Simulation summary

[r²SCAN] niobium trialuminide (space group #139), neutral aluminum vacancy (V_Al), chemical potentials bounded by the elemental phases or spontaneous vacancy formation, competing compounds not considered (remark: not checked against measurements): defect formation energy (Nb-rich) = 1.78 eV, defect formation energy (Al-rich) = 2.42 eV
[GGA-PBEsol] periodic (001) heterostructure of alternating SrTiO3 and CaTiO3 perovskite layers, 3/1 superlattice, fully relaxed, space group Pmc2₁, pseudocubic axes with a ≤ b (remark: not checked against measurements; the cell is polar, so this may be a frozen ferroelectric's response; omits the quantum motion that keeps real SrTiO3 non-polar): P_ionic from formal oxidation states = 8.9 μC/cm2
[HSE06 on r2SCAN geometries] amorphous In2O3, O atom (bonded to 3 In at 2.08 to 2.16 Å), defect-free, quenched sample 6 (remark: such values missed their lab check; a learned potential made the glass): nuclear quadrupole coupling constant C_Q of ¹⁷O = 6.71 MHz
[binary-encounter-Bethe (BEB) theory on Hartree-Fock orbitals with an ωB97M-V threshold] gaseous Bi(OMe)2, name: dimethoxobismuth (remark: this method missed its lab check): peak electron-impact TICS = 12.9 Å²